First-principles data

At the DFT (r2SCAN) level, HgSb2O6 (P-31m) shows a ΔH_f of -1.3 eV per atom.
At the MACE-MPA-0 (machine-learned potential) level, α-titanium trichloride (remark: doubtful: it includes the strain energy of another functional's geometry) shows a ΔH_f of -1.7 eV per atom. As measured, it has a formation enthalpy of -721.3 kJ/mol (α, 298 K).
At the DFT (PBE) level, Hf2ZrCN2 (Pm) (remark: doubtful: it includes the strain energy of another functional's geometry) shows a ΔH_f of -1.5 eV per atom.
At the DFT (PBE) level, germanium nitride (Ge3N4) (I-43d) (remark: doubtful) shows a ΔH_f of 0.0 eV per atom. In the lab, Ge3N4 (phase not stated) shows a formation enthalpy of -15.1 kcal/mol (298 K).
According to rSCAN, Al4SbAs3 (P-43m) has a ΔH_f of -0.5 eV per atom.
At the MACE-MPA-0 (machine-learned potential) level, Mg2CdZnS2O2 (Pm) shows a ΔH_f of -1.5 eV per atom.
At the DFT (PBE) level, InGa3As2Sb2 (R3m) shows a ΔH_f of -0.2 eV per atom.
According to DFT (LDA), a nanosheet of lead selenide (PbSe) (Cmcm) (1L) has a ΔH_f of -0.4 eV per atom.
At the DFT (PBE) level, the barium cobalt oxide BaCoO2 (P3_121) (remark: doubtful: it includes the strain energy of another functional's geometry) shows a ΔH_f of -1.7 eV per atom.
At the DFT (PBE) level, In2CO (P3m1) shows a ΔH_f of -0.1 eV per atom.
According to PBE+D3, the calcium zinc arsenide CaZn2As2 (P-3m1) (remark: doubtful: it includes the strain energy of another functional's geometry) has a ΔH_f of -0.7 eV per atom.
According to DFT (r2SCAN), ZrNb2CN2 (Immm) has a ΔH_f of -1.3 eV per atom.
At the DFT (r2SCAN) level, C15 SrPd2 shows a ΔH_f of -0.7 eV per atom.
At the PET-OMat-S+D3(BJ) (machine-learned potential) level, the indium gallium selenide InGaSe3 (R3m) shows a ΔH_f of -0.5 eV per atom.
At the DFT (PBEsol) level, MgCd2HgTe4 (Cm) shows a ΔH_f of -0.4 eV per atom.
According to PET-MAD-S 1.6+D3(BJ) (machine-learned potential), a nanosheet of Bi2BrI2Cl3 has a ΔH_f of -1.0 eV per atom.
At the PET-OMAD-S (machine-learned potential) level, a nanosheet of Bi4Sb2Te7S2 shows a ΔH_f of -0.2 eV per atom.
At the DFT (PBEsol) level, Ga10Sb7PAs2 (Pm) shows a ΔH_f of -0.1 eV per atom.
At the MACE-MPA-0 (machine-learned potential) level, a nanosheet of HfRe2S3Se3 shows a ΔH_f of -0.6 eV per atom.
At the DFT (PBEsol) level, In2AlAs2Sb (P3m1) shows a ΔH_f of -0.2 eV per atom.
According to DFT (r2SCAN), intermetallic LiSc2Pt (Fm-3m) has a ΔH_f of -0.8 eV per atom.
According to MACE-MPA-0 (machine-learned potential), Al6PN2As3 (P31m) has a ΔH_f of -0.6 eV per atom.
According to SevenNet-l3i5 (machine-learned potential), SrCaC2O6 (Pmc2_1) has a ΔH_f of -2.3 eV per atom.
According to PBE+D3(BJ), a nanosheet of silver gallium bromide AgGaBr4 (C2/m) (1L) has a ΔH_f of -0.7 eV per atom.